DFT results

[PBE] NbBiBa2O6 (Cmc21): density = 5.45 g/cm³, cohesive energy = 5.68 eV/atom
[r2SCAN] TaAgF6 (P42/mcm): density = 5.69 g/cm³, cohesive energy = 4.98 eV/atom
[r2SCAN] Ruddlesden-Popper CdRb2Cl4: density = 3.19 g/cm³, energy above competing phases = 8 meV/atom, cohesive energy = 3.01 eV/atom
[r2SCAN] Os3ThNdSi3 (P4/nmm): density = 11.51 g/cm³, energy above competing phases = 32 meV/atom, states at Fermi level = 0.47 per eV per atom